First-principles data

RbNbTe2 in P-6m2 by PBEsol -> calculated smallest direct gap 0.779 eV
Al2PSb in R3m, +2.25% uniaxial strain along [0001], other dimensions held by MACE-MPA-0 (machine-learned potential) (remark: without LO-TO splitting) -> ω_max(Γ) 401 cm-1
MgCd5Ir4Ag2 in I4/mmm, No. 139 by LDA -> N(E) within ~0.4 eV of E_F 0.564 states/eV per atom
AlB2-type zirconium diboride by rSCAN -> formation enthalpy -1.08 eV per atom [measured: formation enthalpy -76 kcal/mol]
HgInSbS in Cm, No. 8 by M08-SO -> calculated VBM–CBM gap 1.22 eV
Tl3VSe4 in I-43m, No. 217, +3% (111) biaxial strain by mBJ -> calculated VBM–CBM gap 1.72 eV
BaZn in Pm-3m, No. 221 by LDA -> mean atomic volume 27.4 Å^3/atom
Ti2V2Au in I4/mmm, No. 139 by WC -> N(E) within ~0.2 eV of E_F 1.058 states/eV per atom
CdMg2Zn2STe4 in Cm by LDA -> average electron effective mass 0.11 m_e
HfZrMoIr in F-43m, No. 216 by r2SCAN -> a-axis lattice constant 6.563 Å, crystal density 13.11 g cm⁻³, average nearest-neighbor distance 2.842 Å
Pb5ZnSe6 in C2/m, No. 12 by optPBE-vdW -> calculated VBM–CBM gap 0.75 eV
Ni7PdSi4 in I-42m, No. 121 by PBEsol -> N(E) within ~0.4 eV of E_F 0.471 states/eV per atom, polycrystalline shear modulus in the Voigt-Reuss-Hill approximation 56.09 GPa, E_VRH 152.9 GPa, C11 280.4 GPa, C12 110.4 GPa, C13 168.3 GPa
Ta2Se5 in Cmmm, No. 65 by HSE06 -> formation enthalpy -0.43 eV per atom
MgCoNi2C in P4/mmm, No. 123 by PBEsol -> C33 435.0 GPa, C44 82.31 GPa, orientationally averaged unscreened plasma frequency 3.190 eV, ab-plane unscreened plasma frequency 2.870 eV, Drude plasma energy ħω_p along the c axis 3.749 eV, ρ × λ (directional average) 12.84 10⁻¹⁶ Ω m²
Ru2NiAl3 in P4/mmm by HSE06 (remark: without LO-TO splitting) -> ω_max(Γ) 379 cm-1
Ca2AsPS6 in R3, No. 146 by r2SCAN+D3(BJ) (remark: without LO-TO splitting) -> ω_max(Γ) 573 cm-1